Computed values

| compound | system | functional | remark | C_Q(⁹¹Zr) [MHz] |
|---|---|---|---|---|
| monoclinic ZrO2 | O_i center, charge +1, spin 1/2, about C1 symmetry, nucleus: Zr with 8 O at 2.10 to 2.30 Å, 2.19 Å from the atom with the most spin | PBEsol on HSE06 geometries | this charge is never the stable one; the sign means little, as η is near 1 | 33.5 |